Calculated properties

tetragonal Be2SiS4 in I-4, tetragonal
functional: r2SCAN+rVV10
mean atomic volume: 17 Å³ per atom

orthorhombic Ti2FeCo3GaGe in Cmme, orthorhombic
functional: r2SCAN meta-GGA
formation enthalpy: -0.4 eV atom⁻¹

trigonal BiTiSbO6 in P312, trigonal
functional: r2SCAN+rVV10
mean atomic volume: 13 Å³ per atom

LaBi3TeO8 in Cm
functional: r2SCAN meta-GGA
net magnetization: 0.0 μB per atom

cubic MnCoNiSi in F-43m, cubic
functional: the RPA on formation and cohesion (on r2SCAN's orbitals)
E_coh (RPA): 4.15 eV atom⁻¹

Ti13Ir8Sn3O4 in R-3m
functional: r2SCAN meta-GGA
mass density: 10.59 g/cm3
E_coh per atom: 6.31 eV atom⁻¹
D(E_F): 0.527 per eV per atom

orthorhombic Fe2GaB2 in Pmmn, orthorhombic
functional: r2SCAN meta-GGA
mass density: 7.19 g/cm3
decomposition energy (negative if stable): 109 meV/atom
E_coh per atom: 5.01 eV atom⁻¹
D(E_F): 0.31 per eV per atom

beta-GaN
functional: HSE06+D3
net magnetization: 0.0 μB per atom

rhombohedral Ti3Au2C2 in R-3m, rhombohedral
functional: DFT (PBEsol)
bulk modulus: 186 GPa

TiAsTe4 in Cm
functional: r2SCAN+D4
decomposition energy (negative if stable): 31 meV/atom
D(E_F): 0.02 per eV per atom

orthorhombic Zr3AlGe2Si3 in Cmcm, orthorhombic
functional: r2SCAN meta-GGA
net magnetization: 0.0 μB per atom

theta-TaN in P-6m2, hexagonal
functional: r2SCAN meta-GGA
mass density: 15.03 g/cm3
E_coh per atom: 7.71 eV atom⁻¹
D(E_F): 0.027 per eV per atom
lab value: TaN (hexagonal): density = 14.35 g/cm³ (X-ray); TaN (hexagonal, P-62m): cohesive energy = 7.8 eV per atom (atomization enthalpy at 298 K, thermochemical cycle)

Ti5Cu4 in I4/mmm
functional: r2SCAN meta-GGA
net magnetization: 0.0 μB per atom

CsYSc2Te4 in R-3m
functional: r2SCAN meta-GGA
mean atomic volume: 32 Å³ per atom

orthorhombic PbLu2Se4(100) surface in Pnma, orthorhombic
functional: r2SCAN+rVV10
surface energy σ: 0.7 J m-2

triclinic Rb2SnTe3 in P-1, triclinic
functional: r2SCAN+rVV10
formation enthalpy: -0.8 eV atom⁻¹